Calculated properties

Within DFT-PBE, a neutral Cu interstitial in 2H-CuInO2 (P63/mmc) (32-atom cell) is found to have a largest shift of a host atom of 0.315 Å.